formula	space group	case	method	remark	density of states at the Fermi level [states/(eV atom)]
NiSi₂	Fm3̄m, no. 225	freestanding (100) thin film (t = 0.72 nm), 5-atomic-layer slab with two Si-terminated surfaces	r2SCAN meta-GGA	-	0.316
RuAl	Pm-3m	randomly placed Al vacancies, 2.8 per 100 lattice sites, or 6% of the Al sites	r2SCAN on PBEsol geometries	run without spin, though such a defect may be magnetic	0.80